{"formula": "CrTi2V2O8", "sg": "P1", "xc": "r²SCAN+U", "shear modulus μ [GPa]": 88, "Young modulus [GPa]": 228}
{"formula": "hexagonal Ge2Sb2Te5", "xc": "r²SCAN+D4", "integrated solar absorptance A_sol of an optically flat surface [%]": 35, "−ε1/ε2 at 633 nm": 0.00, "R at 633 nm [%]": 67, "polarised reflectance contrast ΔR at 633 nm [points]": 1}
{"formula": "Ca3Sc4O8", "sg": "C2/m", "case": "(110) surface", "xc": "DFT-r2SCAN", "surface energy σ [J/m2]": 1.19}
{"formula": "Zn3Be2S5", "sg": "Cm", "xc": "DFT-r2SCAN", "enthalpy of formation [eV per atom]": -1.05}
{"formula": "Co3Al3Si4", "sg": "Im-3m", "xc": "DFT-r2SCAN", "bulk modulus K [GPa]": 160}
{"formula": "YAlSi2O4N2", "sg": "C2/c", "xc": "DFT-r2SCAN", "V/N [Å³/atom]": 10.4}
{"formula": "LiCu2Si3P3S3", "sg": "P31m", "xc": "DFT-r2SCAN", "shear modulus μ [GPa]": 45, "Young modulus [GPa]": 114}
{"formula": "ZrSn2Se4", "sg": "Pbam", "case": "temperature: 300", "xc": "Boltzmann equation in r²SCAN+rVV10", "average κL at 300 K (BTE, r2SCAN) [W m-1 K-1]": 1.16, "average relative linewidth ⟨Γ/ω⟩ at 300 K from the r2SCAN phonon Boltzmann equation [%]": 2.94, "wave-like tunneling fraction of the lattice thermal conductivity at 300 K from the Boltzmann transport equation with r2SCAN [%]": 9.02}
{"formula": "Co2Al4O9", "sg": "P-3c1", "case": "start: r²SCAN", "xc": "G0W0@r²SCAN", "smallest vertical quasi-particle gap at the G₀W₀ level with an r²SCAN reference [eV]": 3.50, "ΔEg (direct minus fundamental, G0W0 from r²SCAN) [eV]": 0.00}
{"formula": "TlGa2I3", "sg": "P21/m", "xc": "r²SCAN+rVV10", "net magnetic moment μ [Bohr magnetons per atom]": 0.00}
{"formula": "perovskite SmScO3", "case": "(100) surface", "xc": "DFT-r2SCAN", "surface energy σ [J/m2]": 1.39}
{"formula": "spinel MgRh2O4", "sg": "Fd-3m", "case": "temperature: 300, mass of: Rh, mass: 58.9", "xc": "Boltzmann equation in r²SCAN, with Rh's mass set to 58.9", "r2SCAN Boltzmann-transport lattice thermal conductivity κ_lat at 300 K, averaged over x, y and z, with the mass of one element artificially changed [W m-1 K-1]": 58.93, "lattice thermal conductivity along the most conductive direction at 300 K (BTE, r2SCAN, atomic mass of one element changed) [W m-1 K-1]": 58.93, "κ_lat along the lowest-conductivity axis (T = 300 K, BTE, r²SCAN, mass of one atomic species changed) [W m-1 K-1]": 58.93, "ratio of κph along the most conductive direction to that along the least conductive at 300 K with one element assigned a different mass (Boltzmann transport, r²SCAN meta-GGA)": 1.00, "orientationally averaged lattice thermal conductivity κl at 300 K with monoisotopic elements and mass substitution on one species (Peierls–Boltzmann equation, r2SCAN) [W m-1 K-1]": 60.23, "average phonon linewidth-to-frequency ratio at 300 K from the r2SCAN Boltzmann transport equation with the mass of one element modified [%]": 0.41}
{"formula": "SO2", "sg": "Aea2", "xc": "r²SCAN+rVV10", "ρ [g/cm^3]": 2.09, "energy above the lowest-energy combination of other phases [meV per atom]": -32, "cohesive energy Ec [eV per atom]": 3.99, "measured": "SO2 (phase not stated): density 1.928 g/cm³ (82 K)"}
{"formula": "ZrNb7", "sg": "P4/mmm", "case": "(201) surface", "xc": "DFT-r2SCAN", "work function φ [eV]": 4.47}
{"formula": "AgCuO2", "sg": "C2/m", "xc": "r²SCAN+U", "ρ [g/cm^3]": 7.08, "D(EF) [per eV per atom]": 0.13}
{"formula": "ZrSe2", "sg": "R-3m", "case": "(0001) surface", "xc": "r²SCAN+rVV10", "surface energy σ [J/m2]": 0.14}
{"formula": "TlTe", "sg": "R3m", "xc": "Boltzmann transport in two models of scattering (r²SCAN's bands fitted to HSE06's, with spin-orbit coupling)", "two-signed thermopower at 300 K [uV/K]": 0.0}
{"formula": "Sc2PdGa8", "sg": "P4/mmm", "case": "(100) surface", "xc": "DFT-r2SCAN", "surface energy σ [J/m2]": 1.02}
{"formula": "Ca2Ti3O8", "sg": "R-3m", "xc": "DFT-HSE06", "calculated band-gap energy [eV]": 4.03}
{"formula": "Ca4Ga6O13", "sg": "I-43m", "xc": "a learned potential, Reuss's bound at 300 K, on a structure that the potential relaxed and DFT didn't", "Reuss bulk modulus at 300 K from a machine-learning interatomic potential [GPa]": 96.1}
{"formula": "Mo4Al3Ge5", "sg": "Pm", "xc": "DFT-r2SCAN", "remark": "the magnetic order is undecided", "net magnetic moment μ [Bohr magnetons per atom]": 0.00}
{"formula": "ScAs", "sg": "P63/mmc", "xc": "HSEsol", "ρ [g/cm^3]": 4.06, "energy above the lowest-energy combination of other phases [meV per atom]": 258}
{"formula": "KVO3", "sg": "Pbcm", "case": "element: V", "xc": "r²SCAN+U, harmonic", "lowest ω_opt(Γ) (r2SCAN+U, < 0 if imaginary) [cm⁻¹]": 42, "highest Γ-point phonon frequency without LO-TO splitting (r2SCAN+U) [cm⁻¹]": 1001, "wavenumber of the softest cell-doubling mode from r²SCAN+U (negative when imaginary) [cm⁻¹]": 23, "imaginary soft-mode frequency from r2SCAN with a Hubbard U correction (most negative value, 0 if none) [cm⁻¹]": 0, "maximum phonon frequency (r2SCAN+U) [cm⁻¹]": 1019, "⟨ωph⟩ (r2SCAN+U) [cm⁻¹]": 354}
{"formula": "ZnTe", "sg": "F-43m", "xc": "Boltzmann equation in r²SCAN+rVV10", "ratio of κL in the most conductive direction to that in the least conductive at 300 K (Boltzmann transport, r²SCAN)": 1.00, "lowest principal lattice thermal conductivity at 300 K from the phonon Boltzmann equation with r2SCAN force constants [W m-1 K-1]": 20.38, "average frequency-normalised phonon broadening at 300 K from r2SCAN including dispersion interactions [%]": 1.1, "average κL at 300 K (BTE, r2SCAN) [W m-1 K-1]": 20.38, "measured": "thermal conductivity 0.18 W/(cm K) (300 K, lattice part)"}
{"formula": "MgIn3SnP5", "sg": "Cm", "xc": "r²SCAN+rVV10", "enthalpy of formation [eV per atom]": -0.36}
{"formula": "Ti4Ag9C3", "sg": "P2/m", "xc": "DFT-PBEsol", "net magnetic moment μ [Bohr magnetons per atom]": 0.00}
{"formula": "LaFe6Pd2TlSb24", "sg": "P2", "xc": "DFT-PBEsol", "shear modulus μ [GPa]": 61, "Young modulus [GPa]": 151}
{"formula": "Pb2TiO6", "sg": "Pbcn", "case": "temperature: 300, grain: 50", "xc": "Boltzmann equation in PET-MAD, on a structure that the potential relaxed and DFT didn't", "orientationally averaged lattice thermal conductivity κ_lat with grain-boundary scattering (d = 50 nm, T = 300 K, ML potential, BTE) [W m-1 K-1]": 2.71}
{"formula": "RuMo2Se4", "sg": "P-1", "xc": "an optimally tuned hybrid (PBE-based)", "tuned SR EXX fraction [%]": 19.3, "second central moment of the Wannier function used in the tuning procedure [Å²]": 2.95}
{"formula": "CuPdO2", "sg": "Pmmm", "case": "double counting: following, kelvin: 600", "xc": "r²SCAN+DMFT at 600 K, paramagnetic", "largest long-lived local moment of the paramagnet along a single axis from dynamical mean-field theory [Bohr magnetons]": 0.83}
{"formula": "BaSr5O6", "sg": "C2/m", "xc": "DFT-r2SCAN", "ρ [g/cm^3]": 5.20, "energy above the lowest-energy combination of other phases [meV per atom]": 16, "cohesive energy Ec [eV per atom]": 5.26}
{"formula": "Pt2SiS6", "sg": "Pnnm", "xc": "r²SCAN+rVV10", "remark": "without scattering by electrons; metallic, and in good metals electrons carry most of the heat; the lattice part leaves out scattering by electrons, so may be too high", "κph,a (300 K, r2SCAN BTE) [W m-1 K-1]": 3.33, "r2SCAN lattice thermal conductivity κL in the b direction at 300 K from the phonon Boltzmann equation [W m-1 K-1]": 3.31, "c-axis lattice thermal conductivity at 300 K from the Boltzmann transport equation with r2SCAN [W m-1 K-1]": 5.53, "isotopically pure average lattice thermal conductivity at 300 K (r2SCAN, BTE) [W m-1 K-1]": 4.07, "lattice thermal conductivity along the most conductive direction at 300 K (BTE, r2SCAN) [W m-1 K-1]": 5.53}